First-principles data

crystal & system & theory & remark & Bader charge q of the hafnium atom [e] & net Bader charge of all ligands [e] & Δz of the Hf atom (positive outward) [angstrom] & shortest surface bond of the Hf atom [angstrom] & number of bonds still linking the Hf atom to the surface \\
\hline
non-crystalline HfO$_{2}$ with 6.7 F atoms per square nanometre & top Hf atom (originally bonded to 5 F and 1 O) carrying 1 hfac (the surface has 1 F fewer), lateral cell area of 1.19 nm² & r2SCAN+rVV10 & a state may be metastable; one patch of a glass that a learned potential made; the surface is metastable, as it has a lower form & 2.84 & -0.74 & -0.34 & 2.00 & 7 \\